Calculated properties

With LAK on r2SCAN geometries, we obtain for the 24 In atoms in low-density amorphous InGaZnO₄ (5.24 g/cm³) (pristine, quenched model 1) (remark: such values missed their lab check, which had only other elements; a learned potential made the glass) an absolute indium-115 quadrupolar coupling C_Q averaged over all indium atoms of 223 MHz, a mean indium-115 quadrupolar coupling magnitude C_Q for the 18 atoms with 5 oxygen nearest neighbours of 235 MHz and a mean indium-115 quadrupolar coupling magnitude C_Q for the 4 atoms with 6 oxygen nearest neighbours of 159 MHz.

Calculations on the 36 In atoms in amorphous In-Ga-Zn oxide (In:Ga:Zn = 3:1:2) (defect-free, quenched sample 4) with HSE06 on r2SCAN geometries (remark: such values missed their lab check, which had only other elements; a learned potential made the glass) yield an absolute indium-115 quadrupolar coupling C_Q averaged over all indium atoms of 232 MHz, a mean indium-115 quadrupolar coupling magnitude C_Q for the 16 atoms with 5 oxygen nearest neighbours of 257 MHz and a mean indium-115 quadrupolar coupling magnitude C_Q for the 19 atoms with 6 oxygen nearest neighbours of 204 MHz.

Calculations on amorphous In-Ga-Zn oxide (In:Ga:Zn = 1:2:1) (defect-free) with LAK on r2SCAN geometries (remark: such values missed their lab check, which had only other elements; a learned potential made the glass) yield a mean ¹¹⁵In NQCC magnitude (C_Q, average of 4 quenched configurations) of 205 MHz, a mean absolute C_Q(¹¹⁵In), min. of 4 quenched samples of 193 MHz, an upper end of the range of mean ¹¹⁵In C_Q magnitudes across 4 quenched samples of 218 MHz and a scatter (1σ) of the mean size of the quadrupole coupling C_Q of ¹¹⁵In (over 4 quenched samples) of 14 MHz.

With HSE06 on r2SCAN geometries, we obtain for the 36 In atoms in amorphous In-Ga-Zn oxide (In:Ga:Zn = 2:1:1) (defect-free, quenched sample 5) (remark: such values missed their lab check, which had only other elements; a learned potential made the glass) an absolute indium-115 quadrupolar coupling C_Q averaged over all indium atoms of 211 MHz, a mean indium-115 quadrupolar coupling magnitude C_Q for the 4 atoms with 4 oxygen nearest neighbours of 313 MHz, a mean indium-115 quadrupolar coupling magnitude C_Q for the 17 atoms with 5 oxygen nearest neighbours of 212 MHz and a mean indium-115 quadrupolar coupling magnitude C_Q for the 15 atoms with 6 oxygen nearest neighbours of 182 MHz.

Calculations on the 54 In atoms in amorphous In-Ga oxide (In:Ga = 3:1) (defect-free, quenched sample 4) with DFT (r2SCAN) (remark: such values missed their lab check, which had only other elements; a learned potential made the glass) yield an absolute indium-115 quadrupolar coupling C_Q averaged over all indium atoms of 194 MHz, a mean indium-115 quadrupolar coupling magnitude C_Q for the 20 atoms with 5 oxygen nearest neighbours of 235 MHz and a mean indium-115 quadrupolar coupling magnitude C_Q for the 33 atoms with 6 oxygen nearest neighbours of 166 MHz.

Calculations on the 7 In atoms in amorphous indium gallium zinc oxide with an atomic ratio of In:Ga:Zn = 1:3:6 (pristine, quenched model 4) with r2SCAN with semicore states (remark: such values missed their lab check, which had only other elements; a learned potential made the glass) yield an absolute indium-115 quadrupolar coupling C_Q averaged over all indium atoms of 286 MHz, a mean indium-115 quadrupolar coupling magnitude C_Q for the 3 atoms with 5 oxygen nearest neighbours of 284 MHz and a mean indium-115 quadrupolar coupling magnitude C_Q for the 4 atoms with 6 oxygen nearest neighbours of 287 MHz.

Calculations on the 18 In atoms in amorphous In-Ga-Zn oxide (In:Ga:Zn = 1:1:2) (defect-free, quenched sample 2) with HSE06 on r2SCAN geometries (remark: such values missed their lab check, which had only other elements; a learned potential made the glass) yield an absolute indium-115 quadrupolar coupling C_Q averaged over all indium atoms of 233 MHz, a mean indium-115 quadrupolar coupling magnitude C_Q for the 11 atoms with 5 oxygen nearest neighbours of 225 MHz and a mean indium-115 quadrupolar coupling magnitude C_Q for the 7 atoms with 6 oxygen nearest neighbours of 245 MHz.

Calculations on the 48 In atoms in amorphous In-Ga oxide (In:Ga = 2:1) (defect-free, quenched sample 2) with LAK on r2SCAN geometries (remark: such values missed their lab check, which had only other elements; a learned potential made the glass) yield an absolute indium-115 quadrupolar coupling C_Q averaged over all indium atoms of 206 MHz, a mean indium-115 quadrupolar coupling magnitude C_Q for the 3 atoms with 4 oxygen nearest neighbours of 210 MHz, a mean indium-115 quadrupolar coupling magnitude C_Q for the 11 atoms with 5 oxygen nearest neighbours of 228 MHz, a mean indium-115 quadrupolar coupling magnitude C_Q for the 30 atoms with 6 oxygen nearest neighbours of 194 MHz and a mean indium-115 quadrupolar coupling magnitude C_Q for the 4 atoms with 7 oxygen nearest neighbours of 230 MHz.

Calculations on the 28 In atoms in amorphous indium gallium zinc oxide with an atomic ratio of In:Ga:Zn = 2:1:2 (pristine, quenched model 3) with HSE06 on r2SCAN geometries (remark: such values missed their lab check, which had only other elements; a learned potential made the glass) yield an absolute indium-115 quadrupolar coupling C_Q averaged over all indium atoms of 204 MHz, a mean indium-115 quadrupolar coupling magnitude C_Q for the 13 atoms with 5 oxygen nearest neighbours of 221 MHz and a mean indium-115 quadrupolar coupling magnitude C_Q for the 15 atoms with 6 oxygen nearest neighbours of 189 MHz.

Calculations on the 12 In atoms in amorphous In-Ga-Zn oxide (In:Ga:Zn = 1:3:2) (defect-free, quenched sample 2) with HSE06 on r2SCAN geometries (remark: such values missed their lab check, which had only other elements; a learned potential made the glass) yield an absolute indium-115 quadrupolar coupling C_Q averaged over all indium atoms of 219 MHz, a mean indium-115 quadrupolar coupling magnitude C_Q for the 6 atoms with 5 oxygen nearest neighbours of 234 MHz and a mean indium-115 quadrupolar coupling magnitude C_Q for the 6 atoms with 6 oxygen nearest neighbours of 205 MHz.

Calculations on the 18 In atoms in amorphous oxide of In and Zn in the atomic ratio 1:3 (pristine, quenched model 4) with DFT (r2SCAN) (remark: such values missed their lab check, which had only other elements; a learned potential made the glass) yield an absolute indium-115 quadrupolar coupling C_Q averaged over all indium atoms of 179 MHz, a mean indium-115 quadrupolar coupling magnitude C_Q for the 9 atoms with 5 oxygen nearest neighbours of 211 MHz and a mean indium-115 quadrupolar coupling magnitude C_Q for the 9 atoms with 6 oxygen nearest neighbours of 147 MHz.

Calculations on the 24 In atoms in amorphous indium gallium zinc oxide with an atomic ratio of In:Ga:Zn = 2:1:3 (pristine, quenched model 2) with HSE06 on r2SCAN geometries (remark: such values missed their lab check, which had only other elements; a learned potential made the glass) yield an absolute indium-115 quadrupolar coupling C_Q averaged over all indium atoms of 239 MHz, a mean indium-115 quadrupolar coupling magnitude C_Q for the 15 atoms with 5 oxygen nearest neighbours of 244 MHz and a mean indium-115 quadrupolar coupling magnitude C_Q for the 8 atoms with 6 oxygen nearest neighbours of 228 MHz.

With HSE06 on r2SCAN geometries, we obtain for the 40 In atoms in amorphous In-Ga-Zn oxide (In:Ga:Zn = 5:1:3) (defect-free, quenched sample 1) (remark: such values missed their lab check, which had only other elements; a learned potential made the glass) an absolute indium-115 quadrupolar coupling C_Q averaged over all indium atoms of 187 MHz, a mean indium-115 quadrupolar coupling magnitude C_Q for the 13 atoms with 5 oxygen nearest neighbours of 228 MHz and a mean indium-115 quadrupolar coupling magnitude C_Q for the 27 atoms with 6 oxygen nearest neighbours of 167 MHz.

With r2SCAN with semicore states, we obtain for the 24 In atoms in amorphous oxide of In and Zn in the atomic ratio 1:2 (pristine, quenched model 2) (remark: such values missed their lab check, which had only other elements; a learned potential made the glass) an absolute indium-115 quadrupolar coupling C_Q averaged over all indium atoms of 190 MHz, a mean indium-115 quadrupolar coupling magnitude C_Q for the 10 atoms with 5 oxygen nearest neighbours of 188 MHz and a mean indium-115 quadrupolar coupling magnitude C_Q for the 12 atoms with 6 oxygen nearest neighbours of 185 MHz.

With HSE06 on r2SCAN geometries, we obtain for the 12 In atoms in amorphous indium gallium zinc oxide with an atomic ratio of In:Ga:Zn = 1:1:4 (pristine, quenched model 4) (remark: such values missed their lab check, which had only other elements; a learned potential made the glass) an absolute indium-115 quadrupolar coupling C_Q averaged over all indium atoms of 214 MHz, a mean indium-115 quadrupolar coupling magnitude C_Q for the 5 atoms with 5 oxygen nearest neighbours of 237 MHz and a mean indium-115 quadrupolar coupling magnitude C_Q for the 7 atoms with 6 oxygen nearest neighbours of 197 MHz.